First-principles data

crystal; space group; case; theory; remark; work function [eV]
MgTiAu4; -; (010)-cut slab, ~9 Å slab cut parallel to {001} of the tetragonal parent structure, with Ag occupying the outermost Au sites; DFT-PBEsol; -; 4.5
HfPt2Cu; Pmmn; (001) surface, 9.6 Å film; DFT-r2SCAN; -; 4.9
tetragonal HoAu2(001) surface; I4/mmm, no. 139; t_film = 4.5 Å; DFT-PBEsol; -; 4.5
SbSe2; -; neutral antisite antimony on the selenium sublattice (SbSe) in a sheet, supercell of 48 atoms; DFT-r2SCAN; doubtful; 5.3
Hf2ZrPbS4Te4; -; two-dimensional (2D) nanosheet; DFT-r2SCAN; -; 5.8
tetragonal Hf5CN4(001) surface; I4/mmm, no. 139; t_film = 11.3 Å; DFT-PBEsol; -; 2.2
HfTa2Nb2; -; (0001)-cut slab, ca. 10 Å thick, in the ordered crystal's own setting, outermost Ta sites occupied by V; DFT-HSE06; doubtful: the result may owe much to the strain of another method's geometry; 4.2
orthorhombic V3W2Mo3(010) surface; Immm, no. 71; t_film = 10.9 Å; r2SCAN+SOC; -; 4.8
rhombohedral MgVN2(10-10) surface; R-3m, no. 166; t_film = 5.0 Å; r2SCAN+D3(BJ)-ATM; -; 3.7
tetragonal La5In3(101) surface; I4/mcm, no. 140; t_film = 11.0 Å; DFT-r2SCAN; -; 3.1
trigonal CoPt(10-10) surface; P-3m1, no. 164; t_film = 9.2 Å; DFT-PBEsol; doubtful: the cells may differ in a second way, such as a distortion that only some of them made, so their differences needn't come from the stated change; 5.4
orthorhombic SrGa2Al(110) surface; Pnma, no. 62; t_film = 9.1 Å; DFT-r2SCAN; -; 3.5
monoclinic In5S7(110) surface; C2/m, no. 12; t_film = 10.8 Å; r2SCAN+SOC; -; 5.5
trigonal Au5In2Sb2(11-20) surface; P-3m1, no. 164; t_film = 6.1 Å; DFT-PBEsol; doubtful: the cell's symmetry or starting geometry may have kept it from a lower structure; 4.7
trigonal TaWN2(11-20) surface; P3m1, no. 156; t_film = 6.0 Å; HSE03; -; 3.9
tetragonal YRh3P(100) surface; I4mm, no. 107; t_film = 7.9 Å; DFT-HSE06; -; 4.1